Within r2SCAN, Hg substituting for Al (site 1 of 2) in D022 TaAl3 (I4/mmm) (1 in 27) is found to have a lattice parameter along the a axis of 3.854 Å, a lattice constant c of 8.536 Å, a ⟨d⟩ from the doped site to its 12 NNs of 2.861 Å and a per-atom volume change ΔV/V0 of 1.310 %.

Within r2SCAN, magnesium on the cadmium site (Mg_Cd) in chalcopyrite As2CdGe (1 out of 8) is found to have a lattice parameter along the a axis of 5.987 Å, a lattice constant c of 11.26 Å, a ⟨d⟩ from the doped site to its 4 NNs of 2.612 Å and a per-atom volume change ΔV/V0 of -0.341 %.

Within PBEsol, BaHSb (P1) is found to have a lattice parameter along the a axis of 5.353 Å, a lattice constant b of 5.441 Å and a lattice constant c of 6.541 Å.

Within r2SCAN, MgSnZr6 (P-6m2) is found to have a lattice parameter along the a axis of 6.330 Å, a lattice constant c of 5.167 Å, a ρ_calc of 6.393 g cm⁻³, a nearest-neighbor distance averaged over all atoms of 3.133 Å and an average distance from Zr to its 12 nearest neighbors of 3.167 Å.